Computed values

MgCrPd6 [Pmmm, No. 47], copper-for-chromium substitution, 1 in every 4 substituted by r2SCAN+rVV10 (remark: doubtful: it includes the strain energy of another functional's geometry) → energy of substitution 0.51 eV
Mg2Cd3Se5 [I-4m2, No. 119], bismuth-for-selenium substitution (site 1 of 3), 1 in every 25 substituted by PET-OMat-S (machine-learned potential) → energy of substitution 2.38 eV